First-principles data

Q: What does r2SCAN+rVV10 give for single K atom on S-deficient freestanding monolayer 1T-TiS<sub>2</sub>, one S atom removed from the top surface (remark: not checked against measurements)?
A: The penetration barrier from above, relative to the landing site is 4.82 eV and the penetration barrier from below, relative to the landing site is 4.80 eV.

Q: What does HSE06+rVV10 on r2SCAN+rVV10 geometries give for lone aluminum atom on a free-standing one-layer 1T-PtS<sub>2</sub> membrane with two S vacancies, one in each face and as near each other as possible (remark: not checked against measurements; the empty opening is metastable; a trap on the path costs more to leave; leaving the opening costs more)?
A: The through-sheet diffusion barrier from where the atom lands is 0.56 eV.

Task: estimate the rev-vdW-DF2 on r2SCAN+rVV10 geometries result for lone indium atom on a free-standing one-layer 1T-PtSe<sub>2</sub> membrane with two Se vacancies, one in each face and as near each other as possible (remark: not checked against measurements; may not be converged; a trap on the path costs more to leave; leaving the opening costs more).
Answer: through-sheet diffusion barrier from where the atom lands 0.94 eV

Q: What does HSE06+rVV10 on r2SCAN+rVV10 geometries give for single Hf atom on S-deficient freestanding monolayer 1T-HfS<sub>2</sub>, one S atom removed from the top surface (remark: not checked against measurements)?
A: The penetration barrier from above, relative to the landing site is 2.44 eV and the penetration barrier from below, relative to the landing site is 2.85 eV.

Q: What does HSE06+rVV10 on r2SCAN+rVV10 geometries give for one cobalt atom on free-standing monolayer 1H-WS<sub>2</sub> with a vacancy of one tungsten and three of its sulfur neighbours (cut from the upper face) (remark: not checked against measurements; leaving the opening costs more)?
A: The penetration barrier from above, relative to the landing site is 0.03 eV and the penetration barrier from below, relative to the landing site is 0.09 eV.

Q: What does HSE06+rVV10 on r2SCAN+rVV10 geometries give for one Ni atom on free-standing pristine monolayer 1T-PtSe2 (remark: not checked against measurements; may not be converged)?
A: The through-sheet diffusion barrier from where the atom lands is 0.80 eV.

Q: What does r2SCAN+rVV10 give for single Bi atom on S-deficient freestanding monolayer 1T-TiS<sub>2</sub>, one S atom removed from the top surface (remark: not checked against measurements)?
A: The penetration barrier from above, relative to the landing site is 3.30 eV and the penetration barrier from below, relative to the landing site is 2.35 eV.

Q: What does HSE06+rVV10 on r2SCAN+rVV10 geometries give for individual Cd atom on substrate-free graphene with an isolated C monovacancy (remark: not checked against measurements)?
A: The through-sheet diffusion barrier from where the atom lands is 4.10 eV.

Task: estimate the RPBE on r2SCAN+rVV10 geometries result for one Y atom on a free-standing 1H-WS<sub>2</sub> monolayer with an S tetravacancy, two adjacent sites vacant in both the top and bottom faces (remark: not checked against measurements; a trap on the path costs more to leave).
Answer: through-sheet diffusion barrier from where the atom lands 4.02 eV

Q: What does HSE06+rVV10 on r2SCAN+rVV10 geometries give for one Mn atom on defect-free freestanding single-layer 1T-HfSe<sub>2</sub> (remark: not checked against measurements)?
A: The through-sheet diffusion barrier from where the atom lands is 2.31 eV.

Task: estimate the rev-vdW-DF2 on r2SCAN+rVV10 geometries result for single Pb atom on freestanding 1H-WS<sub>2</sub> monolayer with an S divacancy formed by removing the top and bottom S atoms of one column (remark: not checked against measurements).
Answer: through-sheet diffusion barrier from where the atom lands 5.60 eV

Task: estimate the r2SCAN+rVV10 result for a single Li atom on free-standing graphene with a single C vacancy (biaxial tension, 6%) (remark: not checked against measurements; leaving the opening costs more).
Answer: through-sheet diffusion barrier from where the atom lands 1.15 eV

Task: estimate the r2SCAN+rVV10 result for Pt adatom on suspended graphene with a 5-7 tilt grain boundary (misorientation angle 21.8°) (remark: not checked against measurements; assumes that the spin changes freely).
Answer: through-sheet diffusion barrier from where the atom lands 4.98 eV

Q: What does HSE06+rVV10 on r2SCAN+rVV10 geometries give for one W atom on a substrate-free 1H-MoTe<sub>2</sub> single layer with an isolated Te vacancy in the upper atomic plane of Te (remark: not checked against measurements; from below, a trap on the path costs more to leave; assumes that the spin changes freely; this method shows no barrier at that structure)?
A: The penetration barrier from below, relative to the landing site is -0.21 eV.

Task: estimate the r2SCAN+rVV10 result for one Ti atom on substrate-free graphene with a complex of one C vacancy and 3 N substitutionals on its rim sites (remark: not checked against measurements; leaving the opening costs more).
Answer: through-sheet diffusion barrier from where the atom lands 2.29 eV

Task: estimate the rev-vdW-DF2 on r2SCAN+rVV10 geometries result for single Fe atom on S-deficient freestanding monolayer 1T-PtS<sub>2</sub>, one S atom removed from the top surface (remark: not checked against measurements; assumes that the spin changes freely).
Answer: penetration barrier from above, relative to the landing site 1.77 eV and penetration barrier from below, relative to the landing site 1.07 eV

Q: What does r2SCAN+rVV10 give for one Ti atom on defect-free freestanding single-layer 1T-TiS<sub>2</sub> (remark: not checked against measurements)?
A: The through-sheet diffusion barrier from where the atom lands is 1.90 eV.

Q: What does HSE06+rVV10 on r2SCAN+rVV10 geometries give for one Ru atom on substrate-free monolayer 1H-MoSe<sub>2</sub> with a Mo-centred vacancy complex that includes all six Se neighbours, three from each face (remark: not checked against measurements; the empty opening is metastable; a trap on the path costs more to leave; leaving the opening costs more; this method shows no barrier at that structure)?
A: The through-sheet diffusion barrier from where the atom lands is -0.09 eV.

Q: What does rev-vdW-DF2 on r2SCAN+rVV10 geometries give for one Ag atom on free-standing monolayer GaSe with one Se vacancy in the upper face (remark: not checked against measurements; from below, a trap on the path costs more to leave)?
A: The penetration barrier from above, relative to the landing site is 1.59 eV and the penetration barrier from below, relative to the landing site is 0.55 eV.

Task: estimate the RPBE on r2SCAN+rVV10 geometries result for single W atom on suspended pristine single-layer 1H-WSe<sub>2</sub>, 4% biaxial tension applied (remark: not checked against measurements; the top is a crossing of two electronic states; a trap on the path costs more to leave; assumes that the spin changes freely).
Answer: through-sheet diffusion barrier from where the atom lands 0.22 eV

Q: What does RPBE on r2SCAN+rVV10 geometries give for lone platinum atom on a free-standing one-layer 1T-PtS<sub>2</sub> membrane with two S vacancies, one in each face and as near each other as possible (remark: not checked against measurements; the empty opening is metastable)?
A: The through-sheet diffusion barrier from where the atom lands is 2.19 eV.

Task: estimate the HSE06+rVV10 on r2SCAN+rVV10 geometries result for one Ag atom on free-standing pristine monolayer 1H-WSe2, at 6% biaxial tension (remark: not checked against measurements).
Answer: through-sheet diffusion barrier from where the atom lands 1.81 eV

Q: What does r2SCAN+rVV10 give for one Rh atom on free-standing intact monolayer h-BN under 4% biaxial tension (remark: not checked against measurements)?
A: The through-sheet diffusion barrier from where the atom lands is 4.81 eV.

Task: estimate the RPBE on r2SCAN+rVV10 geometries result for isolated Fe atom on suspended pristine graphene (remark: not checked against measurements; assumes that the spin changes freely).
Answer: through-sheet diffusion barrier from where the atom lands 6.44 eV

Task: estimate the rev-vdW-DF2 on r2SCAN+rVV10 geometries result for one V adatom on a free-standing one-layer h-BN sheet with a single B vacancy whose 3 rim atoms are O in place of the host atoms (remark: not checked against measurements; assumes that the spin changes freely).
Answer: through-sheet diffusion barrier from where the atom lands 1.77 eV

Task: estimate the r2SCAN+rVV10 result for single Cr atom on Se-deficient freestanding monolayer InSe, one Se atom removed from the top surface (remark: not checked against measurements; a trap on the path costs more to leave; from below, a trap on the path costs more to leave).
Answer: penetration barrier from above, relative to the landing site 0.78 eV and penetration barrier from below, relative to the landing site 0.27 eV

Q: What does rev-vdW-DF2 on r2SCAN+rVV10 geometries give for isolated Hf atom on a suspended pristine InSe monolayer (remark: not checked against measurements; the atom pulls one of the sheet's from its place)?
A: The through-sheet diffusion barrier from where the atom lands is 1.21 eV.

Q: What does HSE06+rVV10 on r2SCAN+rVV10 geometries give for Ni/h-BN (one Ni atom, pristine unsupported monolayer) (remark: not checked against measurements)?
A: The through-sheet diffusion barrier from where the atom lands is 5.88 eV.

Q: What does RPBE on r2SCAN+rVV10 geometries give for single Ir atom on suspended pristine single-layer 1H-MoS<sub>2</sub>, 4% biaxial tension applied (remark: not checked against measurements; a trap on the path costs more to leave)?
A: The through-sheet diffusion barrier from where the atom lands is 1.20 eV.

Task: estimate the RPBE on r2SCAN+rVV10 geometries result for one Bi atom on free-standing monolayer 1T-PtS2 with two S vacancies, one in each face and as close as they can be (remark: not checked against measurements; the empty opening is metastable; leaving the opening costs more).
Answer: through-sheet diffusion barrier from where the atom lands 2.22 eV

Task: estimate the HSE06+rVV10 on r2SCAN+rVV10 geometries result for single Zr adatom on a free-standing pristine 1H-WS<sub>2</sub> monolayer (remark: not checked against measurements; assumes that the spin changes freely).
Answer: through-sheet diffusion barrier from where the atom lands 3.14 eV

Task: estimate the HSE06+rVV10 on r2SCAN+rVV10 geometries result for single Ag adatom on a free-standing pristine 1H-MoS<sub>2</sub> monolayer (remark: not checked against measurements).
Answer: through-sheet diffusion barrier from where the atom lands 6.03 eV